wurtzite InSb (#186), +1.2% strain applied along the [0001] axis by r²SCAN → strain-induced change in total energy 1.139 meV/atom, uniaxial normal stress (compression negative) 0.875 GPa
LaIr2Zn2 (#139), [100]–[001] shear strain: +3.6% by MACE-MPA-0 (machine-learned potential) → strain-induced change in total energy 0.440 meV/atom, shear stress σs 0.283 GPa
AgBC4PN3 (R3m), -2.4% uniaxial strain along [11-20] by PBEsol → strain-induced change in total energy 0.517 meV/atom, uniaxial normal stress (compression negative) -0.278 GPa
TaNi3 (#59), -2% strain applied along the [100] axis by SevenNet-l3i5 (machine-learned potential) → strain-induced change in total energy 3.031 meV/atom, uniaxial normal stress (compression negative) -3.905 GPa
Cu3N (#221), [001]–[110] shear strain: +1.8% by SevenNet-0 (machine-learned potential) → strain-induced change in total energy 0.257 meV/atom, shear stress σs 0.331 GPa
hexagonal WSi2 (#180), -1% strain applied along the [0001] axis by LDA → strain-induced change in total energy 1.601 meV/atom, uniaxial normal stress (compression negative) -3.732 GPa
Cu2CdIn2Se5 (#8), (001) plane strained biaxially by -1.6% by r²SCAN → strain-induced change in total energy 2.755 meV/atom, average in-plane stress (tensile positive) -1.101 GPa
BaCu2O2 (#141), (001) plane strained biaxially by +1% by rigid-ion Morse (force field) (remark: doubtful: it relaxed to a cell whose proportions differ from the given one's by over 8%) → strain-induced change in total energy 0.759 meV/atom, average in-plane stress (tensile positive) 0.736 GPa
Mg2ZrPbO6 (#146), (0001) plane strained biaxially by +3% by PBEsol → strain-induced change in total energy 18.67 meV/atom, average in-plane stress (tensile positive) 8.484 GPa
ordered CeSeBr0.5Cl0.5 (#115), +1% strain applied along the [001] axis by PET-OMat-S (machine-learned potential) → strain-induced change in total energy 0.774 meV/atom, uniaxial normal stress (compression negative) 0.944 GPa
Sr6TaO8 (#225), (001) plane strained biaxially by -2% by SevenNet-l3i5 (machine-learned potential) → strain-induced change in total energy 6.223 meV/atom, average in-plane stress (tensile positive) -2.886 GPa
MgScAlTe4 (I-4), +1% uniaxial strain along [110], other dimensions held by SevenNet-0 (machine-learned potential) → strain-induced change in total energy 0.415 meV/atom, uniaxial normal stress (compression negative) 0.371 GPa
ordered Mg0.5Cd0.5S0.5Se0.5 (#160), +1.5% [0001] uniaxial strain, lateral dimensions fixed by r²SCAN → strain-induced change in total energy 1.622 meV/atom, uniaxial normal stress (compression negative) 1.336 GPa
Ni3AuIn2 (#191), (0001) plane strained biaxially by -2.4% by PET-OMat-S (machine-learned potential) → strain-induced change in total energy 14.93 meV/atom, average in-plane stress (tensile positive) -6.244 GPa
CuCr2S4 (#141), (001) plane strained biaxially by +2% by SevenNet-0 (machine-learned potential) → strain-induced change in total energy 5.427 meV/atom, average in-plane stress (tensile positive) 2.542 GPa
stannite-type Cu2HgGeS4, (100) plane strained biaxially by -1% by PET-OMat-S (machine-learned potential) → strain-induced change in total energy 0.876 meV/atom, average in-plane stress (tensile positive) -0.688 GPa
Zr2NiS4 (#8), -4.5% strain applied along the [010] axis by BEEF-vdW → strain-induced change in total energy 18.32 meV/atom, uniaxial normal stress (compression negative) -6.649 GPa
Fe5CoNi2 (#139), +2% biaxial strain parallel to (001), zero out-of-plane strain by MEAM (force field) → strain-induced change in total energy 10.96 meV/atom, average in-plane stress (tensile positive) 7.185 GPa
Co5Ga4Al (P4/mmm), +1.5% uniaxial strain along [110] by PBEsol → strain-induced change in total energy 2.136 meV/atom, uniaxial normal stress (compression negative) 3.702 GPa
oxammite (C2H10N2O5), +2.4% biaxial strain parallel to (100), zero out-of-plane strain by r2SCAN+D3(BJ) → strain-induced change in total energy 1.986 meV/atom, average in-plane stress (tensile positive) 1.587 GPa
Ti2Co3Ni2Al3 (#99), +3% strain applied along the [100] axis by CHGNet 0.3.0 (machine-learned potential) → strain-induced change in total energy 1.562 meV/atom, uniaxial normal stress (compression negative) 1.518 GPa
Ni2PdSn2 (#156), +1.5% biaxial strain parallel to (0001), zero out-of-plane strain by MACE-MPA-0 (machine-learned potential) → strain-induced change in total energy 6.975 meV/atom, average in-plane stress (tensile positive) 4.238 GPa
ordered Zr0.75Ti0.25Se2 (#65), +3% strain applied along the [010] axis by PET-OMat-S (machine-learned potential) → strain-induced change in total energy 8.025 meV/atom, uniaxial normal stress (compression negative) 3.199 GPa
MnFe2Co4Pt2 (#156), (0001) plane strained biaxially by +1% by MACE-MPA-0 (machine-learned potential) → strain-induced change in total energy 2.543 meV/atom, average in-plane stress (tensile positive) 3.117 GPa
laitakarite (Bi4Se3) (#166), (10-10) plane strained biaxially by -2% by r2SCAN+D3(BJ) → strain-induced change in total energy 4.685 meV/atom, average in-plane stress (tensile positive) -1.213 GPa
W3Au (Pm-3n), -0.8% uniaxial strain along [111] by HISS → strain-induced change in total energy -0.287 meV/atom, uniaxial normal stress (compression negative) 0.651 GPa
Fe4CoPd2Ni (#139), (001) plane strained biaxially by +2.4% by EAM (force field) → strain-induced change in total energy 3.945 meV/atom, average in-plane stress (tensile positive) 1.725 GPa
VMoNi8 (P4/m), +0.8% uniaxial strain along [100] by PET-OMat-S (machine-learned potential) → strain-induced change in total energy 0.365 meV/atom, uniaxial normal stress (compression negative) 1.311 GPa
ordered Hf0.25Ti0.75O2 (#8), (100) plane strained biaxially by -1% by PBEsol → strain-induced change in total energy 2.143 meV/atom, average in-plane stress (tensile positive) -2.673 GPa
NpH3 (#164), (0001) plane strained biaxially by +3.6% by MACE-MPA-0 (machine-learned potential) (remark: doubtful) → strain-induced change in total energy 17.41 meV/atom, average in-plane stress (tensile positive) 7.339 GPa
ZrNb3Si2 (#42), (010) plane strained biaxially by +2% by SevenNet-l3i5 (machine-learned potential) → strain-induced change in total energy 9.860 meV/atom, average in-plane stress (tensile positive) 4.431 GPa
ordered PbS0.25Se0.5Te0.25 (#22), (110) plane strained biaxially by +1.5% by r²SCAN → strain-induced change in total energy 3.833 meV/atom, average in-plane stress (tensile positive) 1.342 GPa